DFT results

SmBCO (Cu3SmBa2O7), (001) plane strained biaxially by +1.2% by DFT (PBEsol) → average DOS within approximately ±0.4 eV of the Fermi level 0.690 states/eV per atom, spin polarization near the Fermi level 54.10 %, mean in-plane stress σ_∥ (positive = tensile) 3.442 GPa
Y4MnCuTi2O12 (P-1), -4.5% biaxial strain in the (001) plane by DFT (PBE) → unit-cell edge length a 5.094 Å, lattice constant b 5.505 Å, lattice parameter c 8.024 Å, density 5.627 g/cm3, average nearest-neighbor distance 1.995 Å, minimum distance from Mn to its nearest neighbors 1.899 Å
clinoenstatite (MgSiO3) (#14), (010) plane strained biaxially by -1.6% by r2SCAN meta-GGA → first-shell O bond distance (max.) 1.677 Å, out-of-plane strain ε_⊥ for the (010) orientation 1.277 %
TeSe11 (C2), +2.4% biaxial strain in the (001) plane, other dimensions held by HSE06@PBE → theoretical lowest direct bandgap 1.075 eV
rhombohedral Mg2Ge2N3Cl3 (#146), (10-10) plane strained biaxially by +3.6% by DFT (PBEsol) → energy relative to the unstrained structure 17.21 meV per atom, mean in-plane stress σ_∥ (positive = tensile) 4.663 GPa
orthorhombic Co3Pd intermetallic (#44), ε_[100] = -2%, uniaxial by MEAM (force field) → energy relative to the unstrained structure 4.822 meV per atom, axial stress under uniaxial loading (tensile positive) -6.366 GPa
orthorhombic YInAl2N4 (yttrium indium aluminum nitride) (#47), under 5 GPa pressure by PET-OMat-S (machine-learned potential) → atomic volume 11.3 Å^3/atom
tetragonal Re2AgGa intermetallic (#123), under 4 GPa pressure by DFT (PBEsol) → atomic volume 14.5 Å^3/atom
Si4GeSn3 (Cm) by DFT (PBE) → unit-cell edge length a 8.418 Å, lattice constant b 8.347 Å, lattice parameter c 5.971 Å, density 4.283 g/cm3, average nearest-neighbor distance 2.506 Å, ∠(a, c) of the conventional cell 90.20 degrees
Ga5AlAsSb5 (Cm) by RPBE → theoretical E_gap 0.00 eV
Hf2ZrO6 (P-3m1) by r2SCAN meta-GGA → m_e* 1.12 m₀
orthorhombic CoNiCu intermetallic (#44), +1.2% shear, axes [010] and [100] by EAM (force field) → energy relative to the unstrained structure 0.539 meV per atom, tangential stress 1.277 GPa
TaNbMo2Ir4Si4 (Pm), -1.6% biaxial strain in the (001) plane by DFT (PBEsol) → magnetic moment 0.03 μB/atom
cubic Co (#225) by RPBE → magnetic moment 1.68 μB/atom [expt.: saturation moment per atom 1.7 μB (fcc, approximate value)]
tetragonal ZrHfSrBaO6 (#131) by DFT (PBEsol) → unit-cell edge length a 5.861 Å, lattice parameter c 8.288 Å, density 6.890 g/cm3, average nearest-neighbor distance 2.241 Å
tetragonal Ba2FeNbO6 (barium iron niobium oxide) (#123), initialized in the P4/mmm phase by DFT (PBEsol) (remark: not the ground state) → atomic volume 13.0 Å^3/atom
tetragonal KO4Br (#88) by r2SCAN meta-GGA → theoretical lowest direct bandgap 3.643 eV
tetragonal TiMn2As (titanium manganese arsenide) (#141) by DFT (PBE) → theoretical gap between occupied and unoccupied bands at the sampled k-points (may overestimate the band gap, reported as 0 below 0.1 eV) 0.00 eV
tetragonal InGaAl2N4 (indium gallium aluminum nitride) (#82), ε_[100] = +2.4%, uniaxial by GW (G0W0 from PBE) → theoretical lowest direct bandgap 3.378 eV
Cu2AlGaO4 (P-3m1) by SevenNet-l3i5+D3(BJ) (machine-learned potential) → softest optical mode frequency at q = 0 (negative if unstable) 57.97 cm^-1
A-type Y2O3, (0001) plane strained biaxially by -0.5% by DFT (PBE) → out-of-plane strain ε_⊥ for the (0001) orientation 0.535 %
CdCl2 (R-3m), +3% biaxial strain in the (0001) plane, other dimensions held by PBE+D3(BJ) → average nearest-neighbor distance 2.685 Å, minimum distance from Cd to its nearest neighbors 2.685 Å, first-shell Cd bond distance (max.) 2.685 Å
rhombohedral NiCu5Al2 intermetallic (#166), -3% equibiaxial strain in (11-20), other strain components zero by DFT-LDA → average DOS within approximately ±0.2 eV of the Fermi level 0.298 states/eV per atom
orthorhombic TaMnB4 (tantalum manganese boride) (#47) by DFT-LDA → average DOS within approximately ±0.4 eV of the Fermi level 0.407 states/eV per atom, maximum atom-resolved spin moment 1.794 Bohr magnetons
Hf2ZrGeSe8 (R3m) by MACE-MPA-0 (machine-learned potential) → atomic volume 22.1 Å^3/atom
orthorhombic Hf2WMoSi8 (hafnium tungsten molybdenum silicide) (#35) by PET-OMAD-S (machine-learned potential) → modulus of rigidity (Hill average) 96.26 GPa, Young's modulus E in the Hill approximation 241.2 GPa, VRH Poisson's ratio 0.253, longitudinal wave velocity of the polycrystalline aggregate 5.966 km s⁻¹, v_t (polycrystal) 3.430 km s⁻¹, Debye temperature Θ_D from the average sound velocity 464.3 K
rhombohedral TiSiC2 (#160), ε_[0001] = +0.8%, uniaxial by DFT (PBEsol) (remark: without LO-TO splitting) → maximum zone-center phonon frequency (no LO-TO splitting) 744 cm^-1
rock-salt ScN (Fm-3m), +2% biaxial strain in the (001) plane, other dimensions held by DFT (PBE) → energy relative to the unstrained structure 12.66 meV per atom, mean in-plane stress σ_∥ (positive = tensile) 8.613 GPa
monoclinic Y2GaN3 (yttrium gallium nitride) (#8) by PET-OMAD-S (machine-learned potential) → modulus of rigidity (Hill average) 39.06 GPa, Young's modulus E in the Hill approximation 106.5 GPa, VRH Poisson's ratio 0.363, longitudinal wave velocity of the polycrystalline aggregate 5.825 km s⁻¹, v_t (polycrystal) 2.703 km s⁻¹, Debye temperature Θ_D from the average sound velocity 367.6 K
trigonal GaIn3Se3S (#156), (0001) plane strained biaxially by +1% by rVV10 → atomic volume 29.1 Å^3/atom
rock-salt ZrN, (110) plane strained biaxially by +4.5% by vdW-DF → softest optical mode frequency at q = 0 (negative if unstable) 346.4 cm^-1
monoclinic GeSi2N4 (#6) by DFT (PBE) → atomic volume 11.3 Å^3/atom